DFT results

We ran rev-vdW-DF2 on single Re atom on freestanding monolayer 1H-TaS<sub>2</sub> with an O_S substitutional defect in the upper face (adsorption site on approach from below) and found that its net Bader charge of Re is 0.49 e, its Hirshfeld atomic spin moment, Re is 0.00 Bohr magnetons, its total magnetisation is 0.0 Bohr magnetons, its nearest-neighbor Re–S distance is 2.25 Å and its nearest-neighbor Re–Ta distance is 2.37 Å. When the Re<sub>Ti</sub> defect in Ti<sub>2</sub>AlN in P6<sub>3</sub>/mmc, No. 194 is calculated with r2SCAN, the Re Bader charge is -1.44 e, the μ(Re) is 0 Bohr magnetons, the relaxation volume ΔV<sub>rel</sub> is -3.8 Å³, the shortest Re-N interatomic distance is 2.16 Å and the shortest Re-Al interatomic distance is 2.71 Å. We ran r2SCAN on an excess Re atom in non-crystalline Ir<sub>45</sub>Ta<sub>55</sub> (optimized from starting points in the largest free-volume pockets, avg. over sites) (remark: a learned potential made the glass) and found that its Bader charge of Re at its equilibrium site is -0.63 e, its QTAIM atomic volume of Re at the equilibrium position is 18.0 Å³, its magnetic moment of Re at rest is 0 Bohr magnetons and its first-neighbour distance of the Re atom at its local energy minimum is 2.54 Å. When a single additional Re atom in titanium(IV) carbide in Fm-3m, No. 225 (having replaced one Ti by kick-out, that Ti pushed off its site) is calculated with r2SCAN, the Re Bader charge is 1.13 e, the μ(Re) is 0 Bohr magnetons, the relaxation volume ΔV<sub>rel</sub> is 24.3 Å³, the shortest Re-C interatomic distance is 1.94 Å and the shortest Re-Ti interatomic distance is 2.35 Å.